DFT results

Formula	Space group	Case	Functional	Remark	Result	measured
SiO2	Cc	-1.5% uniaxial strain along [100]	non-SCC DFTB (tight binding)	-	energy relative to the unstrained cell 0.439 meV/atom; uniaxial stress, positive in tension -0.683 GPa	-
TiCoNiSi6	P3m1	-	GGA-PBE	-	volume 14.2 Å³/atom	-
Ga4AsSb3	Amm2	Amm2 order with 42% unlike pairs	HSE	doubtful: it includes the strain energy of another functional's geometry	energy relative to the Pmm2 order 7.619 meV/atom	-
Fe3Ni4	C2/m	-1% biaxial strain in the (100) plane	GGA-PBE	-	volume 11.2 Å³/atom	-
KLaTi₂O₆	Amm2	-1% uniaxial strain along [100]	PET-OMAD-S (machine-learned potential)	-	volume 12.0 Å³/atom	-
ZnCd3O4	P-43m	+0.5% biaxial strain in the (001) plane	r2SCAN+rVV10	-	energy relative to the unstrained cell 0.087 meV/atom; mean in-plane stress, positive in tension 0.196 GPa	-
PbZnSSe	P3m1	-3% uniaxial strain along [0001]	LDA	-	lowest optical phonon at the zone centre (negative if imaginary) 17.91 cm⁻¹	-
PbSiGe₂	P4̄m2	-	GGA-PBE	-	lowest optical phonon at the zone centre (negative if imaginary) 51.53 cm⁻¹	-
C15 YIr₂	-	-0.5% biaxial strain in the (001) plane	GGA-PBE	-	density of states within about 0.2 eV of the Fermi level 0.602 states/eV per atom	-
Sn₃Si	P4̄m2	-3% biaxial strain in the (100) plane	GFN1-xTB (tight binding)	-	energy relative to the unstrained cell 13.20 meV/atom; mean in-plane stress, positive in tension -2.146 GPa	-
Ga6TeSe2S3	-	sheet, +1.6% uniaxial strain along a shortest lattice vector	LDA	-	hole mass (harmonic mean over directions) 2.282 m_e	-
alpha-quartz GeO₂	P3₁21	at 5 GPa	RPBE	-	calculated smallest direct gap 3.326 eV	GeO2 (hexagonal, quartz type, P3121) at ambient pressure: band gap = 6.6 eV